First-principles data

Crystal & Symmetry & Case & Method & Calculated smallest direct gap [eV] \\
\hline
InBAs2 & R3m & (11-20) surface plane, 3.8 Å thick & DFT-LDA & 1.194 \\